DFT results

EAM (force field) gives Al3 Ni1 W2 in R-3m, No. 166 (remark: doubtful: it relaxed to a cell whose proportions differ from the given one's by over 8%) an incompressibility of 176 GPa. DFT (r2SCAN) gives Al1 Nb1 in P6_3/mmc, No. 194 an incompressibility of 149 GPa. DFT (PBEsol) gives As1 Li1 Sr1 in P6_3/mmc, No. 194 an incompressibility of 43 GPa. DFT (PBEsol) predicts that Al1 C4 Hf2 Ti1 in Pmmm, No. 47 has an incompressibility of 227 GPa.